Compound  Case  Functional  Remark  Distance between cation planes 3 and 4, counting from the positively polarised side [angstrom]
substrate-free Hf0.5Zr0.5O2 film with a thickness of 6 cation layers, cut parallel to the (001) plane of the polar Pca21 crystal  polar c axis, alternating Hf and Zr planes, 3 H2O adsorbed on each surface per 26 Å² cell, surfaces labeled by the as-cut polarization  r²SCAN+rVV10  not checked against measurements; the film left that phase as it relaxed, and what it became depends on the search  2.812